the reaction CH3CH2CH2* → CH3CH2CH* + H* on Si-terminated C49-TiSi2(021) (axes a < c < b) / r2SCAN+rVV10//rev-vdW-DF2 (remark: the same calculation in rev-vdW-DF2 missed its lab check) / barrier height from the adsorbed reactant to the transition state 1.01 eV
cleavage of nitrogen from surface-bound CH2N, with CH2 and N both staying adsorbed, on Mo5Si3(110) terminated by silicon / optB88-vdW//rev-vdW-DF2 (remark: the same calculation in rev-vdW-DF2 missed its lab check) / barrier height from the adsorbed reactant to the transition state 1.44 eV
the reaction Ti(N(CH3)2)2(NH)Cl2* → Ti(N(CH3)2)2(HCl)NCl* on N/Ti-terminated TiN(100) / r2SCAN+rVV10//rev-vdW-DF2 (remark: the same calculation in rev-vdW-DF2 missed its lab check) / barrier height from the adsorbed reactant to the transition state 1.99 eV
the reaction HCOOH* → HCOO* + H* on Ru(0001) precovered with 1.9 (EtCp) per nm², 1.59 nm² cell / rev-vdW-DF2 (remark: this method missed its lab check on clean surfaces' barriers) / barrier height from the adsorbed reactant to the transition state 0.14 eV / reverse reaction barrier with respect to separately adsorbed products 1.46 eV